Computed values

r2SCAN meta-GGA predicts that monoclinic ZnCa2Sb2 in C2/m has an E_form of -0.84 eV/atom.
HSE06 hybrid DFT gives tetragonal BiAlSr2O6 in I4/m an E_form of -2.32 eV/atom.
DFT (PBEsol) gives cubic Hf7Te in Fm-3m an E_form of -0.12 eV/atom.
SevenNet-l3i5 (machine-learned potential) gives hexagonal CoMnP in P-62m an E_form of -0.63 eV/atom.